DFT results

crystal, system, method, remark, result
vacuum-separated ZrO2 (001) slab containing 6 cation layers and constructed from the monoclinic structure (space group P21/c), "O adatoms bound as peroxide, 1 per 27 Å² on each surface", r2SCAN+rVV10, the same calculation in HSE06 missed its lab check; the k-mesh can miss a band edge, depth of the bulk valence band maximum below the average of the two surface vacuum levels 7.55 eV
a free-standing (010) film of 6 cation layers cut from monoclinic (P21/c) HfO2, "2×1 cell, bare", one-shot HSE06 on r2SCAN+rVV10 orbitals and geometries, not checked against measurements; the k-mesh can miss a band edge, ionisation potential averaged over the two faces 9.11 eV; electron affinity averaged over both surfaces 3.48 eV; calculated electronic band gap (counting any surface states) 5.64 eV
"slab model of the orthorhombic Pca21 Hf0.5Zr0.5O2 (101) surface (free-standing, 8 cation layers)", "polarized along c, alternating planes of hafnium and zirconium, ion pairs added at 1 per 37 Å², F⁻ on the positive face and H⁺ on the negative face", r2SCAN+rVV10, the same calculation in HSE06 missed its lab check; sensitive to the arrangement of H; the k-mesh can miss a band edge, ionisation potential from the bulk valence band maximum at the positively polarised face 6.99 eV; ionization energy (IE) from the bulk VBM at the face with negative polarization charge 6.15 eV